[rev-vdW-DF2//r2SCAN+rVV10] clean tungsten (110) surface, reaction Hf(NMe2)4 → Hf(NMe2)3* + NMe2* (Hf(NMe2)4 = tetrakis(dimethylamido)hafnium) at a full inhibitor layer of chlorotrimethylsilane (bound by SiMe3Cl → SiC3H9* + Cl*; 2.0 per nm²), lateral cell area: 1.48 nm² (remark: not checked against measurements; from a constrained structure, not a true saddle; the inhibitors move aside, over an unknown barrier; the top may be a constrained point on the way into the layer): ΔE_TS (vs. separated reactants) = 0.28 eV
[transition-state theory on rev-vdW-DF2//r2SCAN+rVV10] Ru(0001), with a full layer of H in fcc hollows, reaction MoOCl4 → MoOCl3* + Cl*, 1.01 nm² cell, gas at 10 Pa (remark: this method missed its lab check on sticking probabilities; another reaction may be faster; crowded by its periodic images; the adsorbed molecule is an ion; the product can fall back, so it assumes a further step that takes 1 s; the saddle may be that of another motion): log10 of net reaction events per site per second at 150 °C, disregarding competing reactions = -11.0, log10 of net reaction events per site per second at 250 °C, disregarding competing reactions = -11.2, log10 of net reaction events per site per second at 350 °C, disregarding competing reactions = -11.3, log10 of net reaction events per site per second at 450 °C, disregarding competing reactions = -11.4
[transition-state theory on rev-vdW-DF2//r2SCAN+rVV10] Mo(110), with half a layer of O in threefold hollows (2×1), reaction [C4H9S]* + MoCl5 → Cl* + [C4H9S]MoCl4 at a full inhibitor layer of butanethiol (bound by BuSH → C4H9S* + ½ H2; 5.0 per nm²), 1.82 nm² cell, gas at 10 Pa (remark: not checked against measurements; each molecule is taken to wait as the bound ion; the separated products may be too high; with estimated vibrations): Arrhenius activation energy for desorption of the gaseous product at 400 °C = 1.12 eV, log10 k in s⁻¹ for the product desorption step at 400 °C = 11.2
[r2SCAN+rVV10] a-SiO2 (4.1 OH/nm²), bis(ethylcyclopentadienyl)ruthenium adsorbed on a full inhibitor layer of phenylphosphonic acid (bound by PhPO3H2 + OH* → PC6H6O3* + H2O; 3.4 per nm²), less one molecule per cell,, lateral cell area: 1.45 nm² (remark: one patch of a glass that a learned potential made; the slab has a lower form): d(C_mol···H_inh), shortest = 2.53 Å, z(Ru, precursor) − z(top heavy atom, undisturbed layer) = -0.2 Å, net Bader charge on the adsorbed molecule = 0.02 e
[ωB97M-V//r2SCAN+rVV10] HfO2(-111) (monoclinic, hydroxylated, terminal OH 2.3/nm², bridging OH 2.3/nm²), bis(ethylcyclopentadienyl)ruthenium adsorbed on a full inhibitor layer of aniline (bound by aniline + OH* → C6H6N* + H2O; 4.6 per nm²), lateral cell area: 1.31 nm² (remark: not checked against measurements): E_ads of the molecule (negative = bound) = -0.73 eV
[transition-state theory on r2SCAN+rVV10] TiN(100) (clean surface), reaction Ru(EtCp)(NC4H4) → Ru(EtCp)* + NC4H4* (Ru(EtCp)(NC4H4) = (ethylcyclopentadienyl)(pyrrolyl)ruthenium) at a full inhibitor layer of butanethiol (bound by BuSH → C4H9S* + ½ H2; 5.6 per nm²), less one molecule per cell,, in-plane cell area 1.78 nm², pressure of the gas 10 Pa (remark: not checked against measurements; from a constrained structure, not a true saddle; the reference layer relaxed to a lower form; with estimated vibrations): log10 of the prefactor of the reaction from the adsorbed state in s⁻¹ at 250 °C = 12.9, log10 of the rate constant from the adsorbed state in s⁻¹ at 250 °C = -31.0
[transition-state theory on r2SCAN+rVV10] bare Cu(111), reaction [C4H9S]* + Ru(PhEt)(Et-chd) → [C4H9S]Ru(PhEt)* + Et-chd (Ru(PhEt)(Et-chd) = (1-ethyl-1,4-cyclohexadiene)(ethylbenzene)ruthenium) at a full inhibitor layer of butanethiol (bound by BuSH → C4H9S* + ½ H2; 6.1 per nm²), 1.48 nm² cell, gas at 10 Pa (remark: not checked against measurements; from a constrained structure, not a true saddle; its electronic state is in doubt; the final products' energy is unknown; with estimated vibrations): log10 of net reaction events per site per second at 150 °C, disregarding competing reactions = -84.5, log10 of net reaction events per site per second at 250 °C, disregarding competing reactions = -68.3, log10 of net reaction events per site per second at 350 °C, disregarding competing reactions = -57.2